pristine W(110), pentakis(dimethylamido)tantalum adsorbed on a full inhibitor layer of acetylacetone (enol) (bound by Hacac → C5H7O2* + ½ H2; 2.7 per nm²), less one molecule per cell,, 1.48 nm² surface unit cell
functional: r²SCAN+rVV10
d_min(H_molecule–W_surface): 2.38 Å
elevation of the precursor's Ta above the highest non-hydrogen atom of the undisturbed layer: 2.6 Å
net QTAIM (Bader) charge of the adsorbed species: 0.01 e